DFT results

According to r2SCAN+D3(BJ), β-indium(II) selenide [P6₃/mmc] (+2% biaxial strain in the (0001) plane) has a strain component in the direction normal to (0001) of -1.360 %.
At the DFT-r2SCAN level, Ir₂AgCu₃Al₂ [R3m] (+2% biaxial strain in the (0001) plane) shows a strain component in the direction normal to (0001) of -1.066 %.
At the DFT-r2SCAN level, InGa₆As₃Sb₄ [R3m] (-3% biaxial strain in the (0001) plane) shows a strain component in the direction normal to (0001) of 1.456 %.
At the DFT-HSE06 level, In₃VO₇ [R3m] (+2% biaxial strain in the (0001) plane) shows a strain component in the direction normal to (0001) of -2.196 %.
According to DFT-r2SCAN, Cr2NbWN4 [P3m1] (+1.6% biaxial strain in the (0001) plane) has a strain component in the direction normal to (0001) of -1.319 %.
At the DFT-r2SCAN level, NbVRu₃Si₂ [R3m] (+3% biaxial strain in the (0001) plane) shows a strain component in the direction normal to (0001) of -2.282 %.
According to r2SCAN+D3(BJ), Hf₂SnS₅Te [P3m1] (+4.5% biaxial strain in the (0001) plane) has a strain component in the direction normal to (0001) of -2.562 %.
At the DFT-r2SCAN level, MnZrO3 [R3c] (+1.5% biaxial strain in the (0001) plane) shows a strain component in the direction normal to (0001) of -1.520 %.
At the DFT-r2SCAN level, Ba₂CoZnO₂S₂ [P3m1] (+1.2% biaxial strain in the (0001) plane) shows a strain component in the direction normal to (0001) of -1.125 %.
According to DFT-HSE06, Rb2KAs [P63/mmc] (-0.5% biaxial strain in the (0001) plane) has a strain component in the direction normal to (0001) of 0.240 %.
According to DFT-r2SCAN, Pd₂In₃ [P3̄m1] (+2.4% biaxial strain in the (0001) plane) has a strain component in the direction normal to (0001) of -1.566 %.
At the DFT-r2SCAN level, UBi₂O₆ [P3̄m1] (+1% biaxial strain in the (0001) plane) shows a strain component in the direction normal to (0001) of -1.019 %.
According to DFT-HSE06, In2Al4As5Sb [P3m1] (+0.5% biaxial strain in the (0001) plane) has a strain component in the direction normal to (0001) of -0.230 %.
At the HSE06+D3 level, WMo₃Se₈ [P6̄m2] (-1% biaxial strain in the (0001) plane) shows a strain component in the direction normal to (0001) of 0.328 %.
According to DFT-PBEsol, B2PAs [P3m1] (-1.2% biaxial strain in the (0001) plane) has a strain component in the direction normal to (0001) of 0.175 %.
According to DFT-HSE06, CsICl6 [R-3] (-4.5% biaxial strain in the (0001) plane) has a strain component in the direction normal to (0001) of 2.130 %.
According to DFT-HSE06, silver hydrogen fluoride (AgHF₂) [P6₃/mmc] (+2.4% biaxial strain in the (0001) plane) has a strain component in the direction normal to (0001) of -2.762 %.
According to r2SCAN+rVV10, Sn3Br4I2 [P-3m1] (-2% biaxial strain in the (0001) plane) has a strain component in the direction normal to (0001) of 2.357 %.
At the r2SCAN+rVV10 level, boron monophosphide (BP) [P6₃/mmc] (+0.75% biaxial strain in the (0001) plane) shows a strain component in the direction normal to (0001) of -0.047 %.
According to r2SCAN+rVV10, W₂Mo₂Se₃Te₅ [P3m1] (-3% biaxial strain in the (0001) plane) has a strain component in the direction normal to (0001) of 1.528 %.
According to r2SCAN+D3(BJ), yttrium oxide iodide (YOI) [R3̄m] (-1.2% biaxial strain in the (0001) plane) has a strain component in the direction normal to (0001) of 0.622 %.
According to DFT-r2SCAN, In2Ga3As2Sb3 [R3m] (+1.6% biaxial strain in the (0001) plane) has a strain component in the direction normal to (0001) of -0.768 %.
At the DFT-HSE06 level, Ga2AlN3 [P3m1] (-2% biaxial strain in the (0001) plane) shows a strain component in the direction normal to (0001) of 0.944 %.
At the DFT-PBEsol level, Hf₂MnCo₃ [R3̄m] (-0.5% biaxial strain in the (0001) plane) shows a strain component in the direction normal to (0001) of 0.387 %.
According to DFT-r2SCAN, Al₇Sb₅As₂ [R3m] (+1% biaxial strain in the (0001) plane) has a strain component in the direction normal to (0001) of -0.498 %.
According to DFT-r2SCAN, Zr₃Ta₄C₇ [R3m] (-4.5% biaxial strain in the (0001) plane) has a strain component in the direction normal to (0001) of 2.875 %.
According to DFT-r2SCAN, SnGe₄Si₇ [P3m1] (-1.5% biaxial strain in the (0001) plane) has a strain component in the direction normal to (0001) of 0.660 %.
At the DFT-PBEsol level, FeCo₄Ga₃ [R3̄m] (-2% biaxial strain in the (0001) plane) shows a strain component in the direction normal to (0001) of 1.555 %.
According to HSE06+D3, InGaSSe [R3m] (-1.6% biaxial strain in the (0001) plane) has a strain component in the direction normal to (0001) of 0.737 %.
At the DFT-r2SCAN level, Zr2Ti2Ru3N7 [R3m] (-1% biaxial strain in the (0001) plane) shows a strain component in the direction normal to (0001) of 1.170 %.
According to DFT-r2SCAN, NiB₄ [R3̄m] (+1.6% biaxial strain in the (0001) plane) has a strain component in the direction normal to (0001) of -0.931 %.
At the DFT-HSE06 level, SrAsH [R3m] (+1.5% biaxial strain in the (0001) plane) shows a strain component in the direction normal to (0001) of -1.130 %.